crystal; symmetry; case; theory; remark; formation enthalpy [eV]
Ca3SiO5; #186; neutral O vacancy (site 3 of 3), 36-atom supercell, referenced to the pure elements; MACE-MPA-0 (machine-learned potential); -; 6.1
Ti5InBi2; C2/c; neutral In-on-Bi antisite, 32-atom cell, from the pure elements; DFT (PBEsol); -; 0.3
MoSeTe; #186; neutral Te vacancy, 24-atom supercell, referenced to the pure elements; rev-vdW-DF2; -; 2.5
MgBeCd2Te4; #8; neutral Te vacancy (site 1 of 4), 48-atom supercell, referenced to the pure elements; PET-OMat-S (machine-learned potential); -; 2.9
La2Cu3AuAs4; #115; neutral As vacancy (site 1 of 3), 40-atom supercell, referenced to the pure elements; vdW-DF2; doubtful: it includes the strain energy of another functional's geometry; -1.0
Sr2Ir2GaSi; #99; neutral Ir vacancy, 24-atom supercell, referenced to the pure elements; PET-MAD-S 1.6 (machine-learned potential); -; 1.7
SrAg4In8; #12; neutral In vacancy (14-fold site), 26-atom supercell, referenced to the pure elements; PET-OMat-S (machine-learned potential); -; 0.4
Au3Cu5Sn8; P-3m1; neutral Sn vacancy (site 4 of 4), 48-atom cell, from the pure elements; SG4; doubtful: it includes the strain energy of another functional's geometry; 1.8
Ba3Cu3Si2; R-3m; neutral Si vacancy, 32-atom cell, from the pure elements; BEEF-vdW; doubtful: it includes the strain energy of another functional's geometry; 2.2
Co3PtCu4; P2/m; neutral Pt-on-Co antisite (next to 6 Co, 4 Cu and 2 Pt), 32-atom cell, from the pure elements; r²SCAN+rVV10; -; -0.5
Ac2PH2Br; #164; neutral O interstitial, 24-atom supercell, referenced to the pure elements; optB88-vdW; doubtful: it includes the strain energy of another functional's geometry; -3.8
W3Ni2N; P4132; neutral Ni vacancy, 24-atom cell, from the pure elements; DFT (PBEsol); -; 2.9
Au8In; #12; neutral Au vacancy (site 2 of 3), 27-atom cell, In-rich growth conditions; PET-MAD-S 1.6 (machine-learned potential); -; 0.4
PbCdSn2Se4; #2; neutral Se vacancy (next to 1 Cd, 2 Pb and 3 Sn), 32-atom supercell, referenced to the pure elements; DFT (r2SCAN); -; 2.0
NbAu2; #139; neutral Au antisite on the Nb site, 27-atom cell, Nb-rich growth conditions; OFR2; doubtful: it includes the strain energy of another functional's geometry; 1.3
SrLa2HfO6; #146; neutral Sr vacancy, 40-atom supercell, referenced to the pure elements; DFT (r2SCAN); -; 9.0
PtNi2B; #63; neutral Ni vacancy, 24-atom supercell, referenced to the pure elements; DFT (PBEsol); -; 1.2
HfTa3Nb2N6; #156; neutral native N interstitial, 48-atom supercell, referenced to the pure elements; hybrid DFT (HSE06); doubtful: it includes the strain energy of another functional's geometry; 4.5
ZrNiAuAl; #187; neutral Au antisite on the Al site, 32-atom supercell, referenced to the pure elements; DFT (r2SCAN); -; 1.2
Ca4AuGa3; #25; neutral Au antisite on the Ga site (site 2 of 3), 32-atom supercell, referenced to the pure elements; DFT (PBEsol); -; -0.4
V6WGe; #200; neutral W vacancy, 32-atom supercell, referenced to the pure elements; r²SCAN+SOC; doubtful: it includes the strain energy of another functional's geometry; 2.9
AgNCO; #63; neutral native Ag interstitial, 32-atom supercell, referenced to the pure elements; r²SCAN+D3(BJ)-ATM; -; 2.1
LaY2Lu3O9; #8; neutral Lu vacancy (site 2 of 3), 30-atom supercell, referenced to the pure elements; MACE-MPA-0+D3(BJ) (machine-learned potential); -; 13.0
Ca2TiO4; #70; neutral Ti vacancy, 28-atom supercell, referenced to the pure elements; MACE-MPA-0 (machine-learned potential); -; 14.6